First-principles data

We ran DLPNO-CCSD(T)/CBS//B3LYP-D4 plus ωB97M-V/SMD solvation with no outer waters and a literature proton hydration energy on the protolytic equilibrium [Pt(OH)2(H2O)2] ⇌ [Pt(OH)3(H2O)]⁻ + H⁺ in aqueous medium (remark: the same calculation in ωB97M-V/SMD missed its lab check; the method's mean absolute error on like measurements is 4.4 log units) and found that its pKa at 25 °C is 9.8.
We ran ωB97M-V/SMD//B3LYP-D4 with no outer waters and a literature proton hydration energy on the acid dissociation [Cu(HO2)(H2O)4]⁺ ⇌ [Cu(HO2)(OH)(H2O)3] + H⁺ in water (ligand, in any protonation state: peroxide) (remark: this method missed its lab check; the method's mean absolute error on like measurements is 4.1 log units) and found that its pKa at 25 °C is 7.0 and its standard Gibbs energy of reaction at 25 °C is 40.2 kJ/mol.
We ran PBE0-D3(BJ)/SMD//B3LYP-D4 with 12 explicit outer waters on the dissociation of [Co(NH3)4(H2O)2]³⁺ into [Co(NH3)4(OH)(H2O)]²⁺ and H⁺ in water (remark: the same calculation in ωB97M-V/SMD missed its lab check; the method's mean absolute error on like measurements is 2.2 log units) and found that its pKa at 25 °C is 3.4.
We ran PBE0-D3(BJ)/SMD//B3LYP-D4 with no outer waters and a literature proton hydration energy on [Fe(C2H7O7P2)(OH)(H2O)4]⁺ = [Fe(C2H6O7P2)(OH)(H2O)3] + H2O + H⁺ (aqueous) (ligand, in any protonation state: 1-hydroxyethane-1,1-diphosphonate) (remark: the same calculation in ωB97M-V/SMD missed its lab check; the method's mean absolute error on like measurements is 4.1 log units) and found that its pKa at 25 °C is -1.1.
We ran LC-ωPBE-D3(BJ)/SMD//B3LYP-D4 with no outer waters and a literature proton hydration energy on the aqueous equilibrium [Sn(OH)2(H2O)4]²⁺ ⇌ [Sn(OH)3(H2O)3]⁺ + H⁺ (remark: the same calculation in ωB97M-V/SMD missed its lab check; the method's mean absolute error on like measurements is 4.1 log units) and found that its pKa at 25 °C is -4.5.
We ran ωB97M-V/SMD//B3LYP-D4 with 12 explicit outer waters on the acid dissociation [Mg(OH)(H2O)5]⁺ ⇌ [Mg(OH)2(H2O)4] + H⁺ in water (remark: this method missed its lab check; the method's mean absolute error on like measurements is 1.6 log units) and found that its pKa at 25 °C is 12.6 and its standard Gibbs energy of reaction at 25 °C is 72.1 kJ/mol.
We ran ωB97M-V/SMD//B3LYP-D4 with 12 explicit outer waters plus a DLPNO-CCSD(T) correction found without them on the protolytic equilibrium [WOF4(H2O)] ⇌ [WOF4(OH)]⁻ + H⁺ in aqueous medium (remark: the same calculation in ωB97M-V/SMD missed its lab check; the method's mean absolute error on like measurements is 1.9 log units) and found that its pKa at 25 °C is -2.2.
When [CdCl(H2O)5]⁺ = [CdCl(OH)(H2O)3] + H2O + H⁺ (aqueous) is calculated with r²SCAN-D4/SMD//B3LYP-D4 with no outer waters and a literature proton hydration energy (remark: the same calculation in ωB97M-V/SMD missed its lab check; the method's mean absolute error on like measurements is 4.0 log units), the pKa at 25 °C is 10.7.
We ran ωB97M-V/SMD//B3LYP-D4 with no outer waters and a literature proton hydration energy on the aqueous equilibrium [Fe(C3H4N2)(H2O)5]³⁺ ⇌ [Fe(C3H4N2)(OH)(H2O)4]²⁺ + H⁺ (ligand, in any protonation state: pyrazole) (remark: this method missed its lab check; the method's mean absolute error on like measurements is 4.1 log units) and found that its pKa at 25 °C is -7.9 and its standard Gibbs energy of reaction at 25 °C is -44.9 kJ/mol.
When the reaction [Fe(C6H5O2)(H2O)4]²⁺ ⇌ [Fe(C6H4O2)(H2O)4]⁺ + H⁺ in aqueous solution (ligand, in any protonation state: catecholate) is calculated with ωB97M-V/SMD//B3LYP-D4 with no outer waters and a literature proton hydration energy (remark: this method missed its lab check; the method's mean absolute error on like measurements is 4.1 log units; a ligand is largely a radical, so the oxidation state is only formal), the pKa at 25 °C is -7.9 and the standard Gibbs energy of reaction at 25 °C is -45.4 kJ/mol.
When the dissociation C2H4O2S ⇌ C2H3O2S⁻ + H⁺ in water (ligand, in any protonation state: thioglycolate) is calculated with ωB97M-V/SMD//B3LYP-D4 with no outer waters and a literature proton hydration energy (remark: this method missed its lab check; the method's mean absolute error on like measurements is 3.0 log units), the pKa at 25 °C is 5.0 and the standard Gibbs energy of reaction at 25 °C is 28.7 kJ/mol.
When the aqueous equilibrium [Cd(NH2OH)(H2O)5]²⁺ ⇌ [Cd(NH2OH)(OH)(H2O)4]⁺ + H⁺ (ligand, in any protonation state: hydroxylamine) is calculated with DLPNO-CCSD(T)/CBS//B3LYP-D4 plus ωB97M-V/SMD solvation with no outer waters and a literature proton hydration energy (remark: the same calculation in ωB97M-V/SMD missed its lab check; the method's mean absolute error on like measurements is 4.4 log units), the pKa at 25 °C is 8.0.
When the aqueous equilibrium [VOCl2(OH)(H2O)2] ⇌ [VO2Cl2]⁻ + 2 H2O + H⁺ is calculated with ωB97M-V/C-PCM//B3LYP-D4 with no outer waters and a literature proton hydration energy (remark: the same calculation in ωB97M-V/SMD missed its lab check), the pKa at 25 °C is -8.5.
When the conversion of aqueous [Fe(C2HO4)(H2O)5]²⁺ to [Fe(C2O4)(H2O)4]⁺ and H⁺ accompanied by loss of one H2O (ligand, in any protonation state: oxalate) is calculated with PBE0-D3(BJ)/SMD//B3LYP-D4 with 12 explicit outer waters (remark: the same calculation in ωB97M-V/SMD missed its lab check; the method's mean absolute error on like measurements is 2.2 log units), the pKa at 25 °C is -3.5.
When the solution-phase ionization [Ge(HO2)(OH)4]⁻ + H2O ⇄ [Ge(HO2)(OH)5]²⁻ + H⁺ (solvent: water) (ligand, in any protonation state: peroxide) is calculated with r²SCAN-D4/SMD//B3LYP-D4 with no outer waters and a literature proton hydration energy (remark: the same calculation in ωB97M-V/SMD missed its lab check; the method's mean absolute error on like measurements is 4.0 log units), the pKa at 25 °C is 17.7.
We ran DLPNO-CCSD(T)/CBS//B3LYP-D4 plus ωB97M-V/SMD solvation with no outer waters and a literature proton hydration energy on the protolytic equilibrium [Sc(OH)3(H2O)3] ⇌ [Sc(OH)4(H2O)2]⁻ + H⁺ in aqueous medium (remark: the same calculation in ωB97M-V/SMD missed its lab check; the method's mean absolute error on like measurements is 4.4 log units) and found that its pKa at 25 °C is 15.1.